{"compound": "PdSiAs", "space_group": "F4̄3m", "method": "WC", "average DOS within approximately ±0.2 eV of the Fermi level [states/eV per atom]": 0.532, "Fermi velocity averaged over the Fermi surface [10⁵ m/s]": 6.856}
{"compound": "WMoP₂Br₂", "space_group": "P6̄m2", "method": "PBEsol", "average DOS within approximately ±0.2 eV of the Fermi level [states/eV per atom]": 0.967}
{"compound": "MoSnS₃Se", "space_group": "P3m1", "system": "at the lattice parameters of VSnS₃Se", "method": "PBE", "remark": "doubtful", "average DOS within approximately ±0.2 eV of the Fermi level [states/eV per atom]": 0.194}
{"compound": "Sn₃SiC₂", "space_group": "P3m1", "system": "(0001) plane strained biaxially by -2.4%", "method": "LDA", "average DOS within approximately ±0.2 eV of the Fermi level [states/eV per atom]": 0.261}